DFT results

r2SCAN predicts that a Zn atom (bonded to 4 O; 2.81 Å from the defect) at interstitial H (charge -1; as a hydroxyl; nearest metals Zn at 2.3 Å, In at 2.4 Å, Zn at 2.4 Å, Zn at 2.5 Å and Zn at 2.8 Å) in InGaZnO₄ (amorphous) (remark: not checked against measurements; a learned potential made the glass; it may ionize in a larger cell; metals trap two of the electrons, and in HSE06 such forms are almost never as stable as charge +1; includes a lasting rearrangement of the glass; without the cell's charged background, about 0.2 eV higher per unit of positive charge; with the core hole its sign may differ) has an initial-state Zn 1s core-level binding energy shift relative to the Zn average in the defect-free film of 0.37 eV and a Zn 1s binding energy shift without final-state effects, relative to the same atom in the absence of the defect of 0.17 eV.